Computed values

silver magnesium aluminum telluride (AgMg₂AlTe₄) (I4̄)
functional: r²SCAN
density ρ: 4.46 g/cm^3
ΔE vs. competing phases: 12 meV/atom
cohesive energy Ec: 3.11 eV atom⁻¹

Zr3PbC2 (P63/mmc)
functional: r²SCAN
density ρ: 8.33 g/cm^3
ΔE vs. competing phases: -17 meV/atom
cohesive energy Ec: 6.75 eV atom⁻¹
DOS at the Fermi level: 0.28 per eV per atom

ordered SnTe₀.₅Se₀.₅ (P2₁/c)
functional: r²SCAN+rVV10
density ρ: 6.16 g/cm^3
ΔE vs. competing phases: 17 meV/atom
cohesive energy Ec: 3.37 eV atom⁻¹

silver mercury indium selenide (AgHg₂InSe₄) (Cm)
functional: r²SCAN+rVV10
density ρ: 6.93 g/cm^3
ΔE vs. competing phases: 29 meV/atom
cohesive energy Ec: 2.61 eV atom⁻¹
DOS at the Fermi level: 0.01 per eV per atom

aluminum rhodium fluoride (Al₄RhF₁₅) (R32)
functional: r²SCAN
density ρ: 3.79 g/cm^3
ΔE vs. competing phases: 12 meV/atom
cohesive energy Ec: 5.10 eV atom⁻¹

ReRh intermetallic (Pmma)
functional: r²SCAN
density ρ: 17.12 g/cm^3
ΔE vs. competing phases: -19 meV/atom
cohesive energy Ec: 6.61 eV atom⁻¹
DOS at the Fermi level: 0.45 per eV per atom

vanadium oxide (V₁₃O₁₆) (I4̄2m)
functional: r²SCAN+U
density ρ: 5.06 g/cm^3
ΔE vs. competing phases: 6 meV/atom
DOS at the Fermi level: 0.27 per eV per atom

Tl₂ZnB₂O₅ (P1̄)
functional: r²SCAN
density ρ: 6.21 g/cm^3
cohesive energy Ec: 5.10 eV atom⁻¹

LiSn₂O₃(OH)₃ (Pnma)
functional: r²SCAN+rVV10
density ρ: 5.08 g/cm^3
ΔE vs. competing phases: 8 meV/atom
cohesive energy Ec: 4.36 eV atom⁻¹

RbGa3O5 (Pna21)
functional: r²SCAN
density ρ: 4.67 g/cm^3
ΔE vs. competing phases: 39 meV/atom
cohesive energy Ec: 4.63 eV atom⁻¹

Sr₂₄RuSi₈O₇ (P1̄)
functional: r²SCAN+rVV10
density ρ: 4.02 g/cm^3
ΔE vs. competing phases: 121 meV/atom
cohesive energy Ec: 4.06 eV atom⁻¹

Ra2FeCu3As4 (P42/mcm)
functional: r²SCAN
density ρ: 7.47 g/cm^3
ΔE vs. competing phases: -24 meV/atom
cohesive energy Ec: 3.66 eV atom⁻¹
DOS at the Fermi level: 0.35 per eV per atom

copper scandium sulfide (CuScS₂) (P3m1)
functional: r²SCAN
density ρ: 3.96 g/cm^3
ΔE vs. competing phases: -30 meV/atom
cohesive energy Ec: 4.95 eV atom⁻¹

BaTh₂W₆Si₆C₃ (P4/mmm)
functional: r²SCAN
density ρ: 10.65 g/cm^3
ΔE vs. competing phases: 50 meV/atom
cohesive energy Ec: 6.60 eV atom⁻¹
DOS at the Fermi level: 0.36 per eV per atom

lanthanum thorium carbide (LaTh₃C₄) (R3̄m)
functional: r²SCAN
density ρ: 9.48 g/cm^3
cohesive energy Ec: 6.81 eV atom⁻¹
DOS at the Fermi level: 0.477 per eV per atom

copper oxide (Cu₂₃O₁₂) (P3̄m1)
functional: r²SCAN+U+rVV10
density ρ: 6.11 g/cm^3
ΔE vs. competing phases: 33 meV/atom
DOS at the Fermi level: 0.30 per eV per atom

lead niobium oxide (PbNb₂O₆) (R3m)
functional: GGA-PBEsol
density ρ: 6.46 g/cm^3
ΔE vs. competing phases: 46 meV/atom
experiment: PbNb2O6 (phase not stated): density 6.6 g/cm³ (298 K)

Sc5Ni3 (Pnma)
functional: r²SCAN
density ρ: 4.62 g/cm^3
ΔE vs. competing phases: 47 meV/atom
cohesive energy Ec: 4.58 eV atom⁻¹
DOS at the Fermi level: 0.96 per eV per atom

Hg₂GeTe₂Se₂ (C2)
functional: r²SCAN+rVV10
density ρ: 7.10 g/cm^3
cohesive energy Ec: 2.45 eV atom⁻¹

Ni₉CdInSnN₃ (P3m1)
functional: r²SCAN
density ρ: 8.99 g/cm^3
ΔE vs. competing phases: 10 meV/atom
cohesive energy Ec: 4.30 eV atom⁻¹
DOS at the Fermi level: 0.34 per eV per atom

lanthanum thorium tantalum nitride (La₂ThTa₂N₆) (I4/mmm)
functional: r²SCAN
density ρ: 9.64 g/cm^3
ΔE vs. competing phases: -15 meV/atom
cohesive energy Ec: 6.96 eV atom⁻¹
DOS at the Fermi level: 0.32 per eV per atom

Rb₂Ra₂Mn₃TeO₁₂ (P3̄m1)
functional: r²SCAN+U
density ρ: 6.00 g/cm^3
ΔE vs. competing phases: 25 meV/atom

indium gallium aluminum oxide (InGa₂AlO₆) (Pbcn)
functional: r²SCAN
density ρ: 5.76 g/cm^3
ΔE vs. competing phases: 67 meV/atom
cohesive energy Ec: 5.14 eV atom⁻¹

Ni4OsPt10Zn (P4/mmm)
functional: r²SCAN
density ρ: 18.10 g/cm^3
ΔE vs. competing phases: 52 meV/atom
cohesive energy Ec: 5.44 eV atom⁻¹
DOS at the Fermi level: 0.69 per eV per atom